DFT results

Q: What does HSE06-D3(BJ)//r2SCAN+rVV10 with a CCSD(T) cluster correction give for the etch step (*Si)2(*SiF)Si• + CH3Cl(g) → (*Si)2(*SiF)SiCl + CH3(g) (the dangling bond taking Cl from CH3Cl) on dimerized Si(100)-(2×1) with one terminal Si-F bond per dimer atom (lateral cell size: 1.18 nm²) (remark: not checked against measurements)?
A: The pre-reaction adsorption energy (negative = favorable) is -0.34 eV, the overall reaction energy (isolated reactants to isolated products) is -0.46 eV, the final-state energy relative to the separated reactants (products still adsorbed) is -0.57 eV and the energy required to desorb the volatile reaction product is 0.11 eV.

Q: What does rev-vdW-DF2//r2SCAN+rVV10 give for the reaction Si3H8(g) + H* → Si2H5* + SiH4(g) (exchange with a surface group; the molecule's Si atom gives one of its own H atoms to the leaving group, and takes the surface's) at a surface Ge atom on Ge(110) surface covered with adsorbed hydrogen (1.36 nm² simulation cell) (remark: not checked against measurements)?
A: The adsorption energy prior to reaction, negative for binding is -0.34 eV, the reaction energy ΔE, separated reactants → separated products is -0.46 eV, the reaction energy excluding product desorption (separated reactants to adsorbed products) is -0.63 eV and the E_des (product) is 0.17 eV.

Task: estimate the HSE06-D3(BJ)//r2SCAN+rVV10 with a ωB97M-V cluster correction result for the reaction O-SiHCl2* + NH2 → O-SiCl2* + NH3 (hydrogen abstraction by a radical; following O-H* + SiHCl3 → O-SiHCl2* + HCl; the grafted Si is bonded to one O of the surface) on α-cristobalite SiO2(101) with 4.9 single silanols per nm² (1.63 nm² cell) (remark: not checked against measurements; no other adsorption site was searched).
Answer: adsorption energy prior to reaction (negative values indicate binding) -0.05 eV

Q: What does RPBE//r2SCAN+rVV10 give for the reaction Si-H* + MoO2Cl2 → Si-MoO2Cl* + HCl (ligand exchange on a hydrogen-ended surface) on 4H-SiC(0001), with one H on each top Si atom (0.98 nm² simulation cell) (remark: not checked against measurements; on the hexagonally stacked one of this polytype's two terraces)?
A: The adsorption energy prior to reaction, negative for binding is 0.14 eV and the ΔE_rxn from the separated reactants to the separated products, at the most favourable site found is 1.73 eV.

Q: What does RPBE//r2SCAN+rVV10 give for the reaction O-ZnEt* + H2O → O-Zn(OH)* + C2H6 (co-reactant's ligand exchange; following O-H* + ZnEt2 → O-ZnEt* + C2H6; the grafted Zn is bonded to one O and one OH of the surface) on hydroxylated wurtzite ZnO(0001) (5.6 bridging OH nm⁻²) (1.08 nm² simulation cell) (remark: not checked against measurements; the polar slab has an unscreened field)?
A: The adsorption energy prior to reaction, negative for binding is -0.76 eV, the reaction energy ΔE, separated reactants → separated products is -0.90 eV, the reaction energy excluding product desorption (separated reactants to adsorbed products) is -0.60 eV and the E_des (product) is -0.30 eV.

Task: estimate the HSE06-D3(BJ)//r2SCAN+rVV10 result for the ligand transfer F* + Sn(acac)2 → acac* + SnF(acac), which hands acac to a top Si atom (originally bonded to 3 N and 1 F) on β-Si3N4(0001) surface terminated with 6.0 F and 6.0 NH per nm² (in-plane supercell area: 1.50 nm2) (remark: not checked against measurements).
Answer: pre-reaction adsorption energy, negative for a bound state -0.81 eV, E(adsorbed products) − E(separated reactants) -0.40 eV and reaction energy with the surface in its lowest-energy configuration found, separated reactants to separated products 0.26 eV

Task: estimate the ωB97M-V//r2SCAN+rVV10 result for the ligand transfer F* + Ga(NMe2)3 → NMe2* + GaF(NMe2)2, which hands NMe2 to a top Hf atom (originally bonded to 5 F and 1 O) on amorphous-phase HfO2, θ(F) = 6.7 nm⁻² (in-plane supercell area: 1.19 nm2) (remark: not checked against measurements; one patch of a glass that a learned potential made; the surface is metastable, as it has a lower form).
Answer: pre-reaction adsorption energy, negative for a bound state -2.56 eV, E(adsorbed products) − E(separated reactants) -1.09 eV and reaction energy with the surface in its lowest-energy configuration found, separated reactants to separated products 0.02 eV

Task: estimate the HSE06-D3(BJ)//r2SCAN+rVV10 result for the etch step (*Ge)(*GeH)(*Si)Si(OH) + HF(g) → (*GeH)(*Si)SiF(OH) + *GeH (HF breaking the Si-Ge back bond) on Si0.5Ge0.5(100), with OH on each dimer's Si and H on its Ge, on alternate sides of the row (at the Si that starts bonded to O at 1.66, Si at 2.36, Ge at 2.39 and Ge at 2.47 Å, whose 2.39 Å bond breaks, 1.22 nm² cell) (remark: not checked against measurements; one random arrangement of the alloy).
Answer: pre-reaction adsorption energy (negative = favorable) -0.65 eV and relative energy of the product (separated reactants = 0) -0.57 eV

Q: What does ωB97M-V//r2SCAN+rVV10 give for the ligand transfer F* + BCl3 → Cl* + BFCl2, which hands Cl to a top In atom (originally bonded to 6 F; already with 1 Cl in place of as many F) on InF3(01-12) slab (in-plane supercell area: 1.17 nm2) (remark: not checked against measurements)?
A: The pre-reaction adsorption energy, negative for a bound state is -1.28 eV, the overall reaction energy, separated reactants to separated products is -0.61 eV, the E(adsorbed products) − E(separated reactants) is -2.06 eV and the reaction energy of the product desorption step is 1.45 eV.

Q: What does ωB97M-V//r2SCAN+rVV10 give for the ligand transfer F* + BCl3 → Cl* + BFCl2, which hands Cl to a top Al atom (originally bonded to 6 F; already with 2 Cl in place of as many F) on alpha-AlF3 (01-12), 6-fold coordinated site (in-plane supercell area: 1.92 nm2) (remark: not checked against measurements)?
A: The pre-reaction adsorption energy, negative for a bound state is -1.11 eV and the E(adsorbed products) − E(separated reactants) is 1.53 eV.

Q: What does RPBE//r2SCAN+rVV10 give for the reaction O-H* + Hf(NEtMe)4 → O-Hf(NEtMe)3* + HNEtMe (first ligand exchange) on hydroxylated bixbyite In2O3(111), with 3.4 bridging OH per nm² (1.78 nm² cell) (remark: not checked against measurements)?
A: The adsorption energy prior to reaction, negative for binding is 1.05 eV, the reaction energy ΔE, separated reactants → separated products is 0.69 eV, the ΔE_rxn from the separated reactants to the separated products, at the most favourable site found is -0.32 eV, the reaction energy excluding product desorption (separated reactants to adsorbed products) is 0.72 eV and the E_des (product) is -0.03 eV.

Q: What does ωB97M-V//r2SCAN+rVV10 give for the ligand transfer F* + Al(CH3)3 → CH3* + AlF(CH3)2, which hands CH3 to a top Y atom (originally bonded to 8 F) on YF3(010) slab (in-plane supercell area: 1.66 nm2) (remark: not checked against measurements)?
A: The pre-reaction adsorption energy, negative for a bound state is -1.20 eV, the overall reaction energy, separated reactants to separated products is 0.80 eV, the E(adsorbed products) − E(separated reactants) is -1.07 eV and the reaction energy of the product desorption step is 1.87 eV.

Q: What does RPBE//r2SCAN+rVV10 give for the etch step HCl(g) → Cl (on 3 Co) + H (on 3 Co) (HCl breaking its H-Cl bond) on clean Co(0001) (in-plane supercell area: 0.84 nm2) (remark: not checked against measurements)?
A: The pre-reaction adsorption energy, negative for a bound state is 0.07 eV and the energy of reaction, separated reactants to product is -1.28 eV.